- otherwise Cl-covered Si(001)-2×1, reaction SbCl3(g) → SbCl2* + Cl* (dissociative adsorption) at the two atoms of one dimer (bare Si and bare Si), 2.36 nm² cell: r2SCAN+rVV10 zero-point correction to E_ads before reaction 0.01 eV, zero-point energy correction to the reaction energy from the separated reactants to the product 0.05 eV
- a-SiO2 (4.1 OH/nm²), etch step (*O)SiF3 + HCOOH(g) → *OH + SiF3(OCHO)(g) (HCOOH breaking the last Si-O back bond; once the site has reacted with 2 HF), scission of the 1.60 Å bond at the Si with starting bonds Si-F 1.56, 1.57, 1.57 Å and Si-O 1.60 Å, in-plane cell area 1.45 nm²: r2SCAN+rVV10 (remark: one patch of a glass that a learned potential made; one site of one small amorphous model; the surface is metastable, as it has a lower form) ΔZPE for reactant adsorption 0.04 eV, ZPE(separated products) − ZPE(separated reactants) -0.01 eV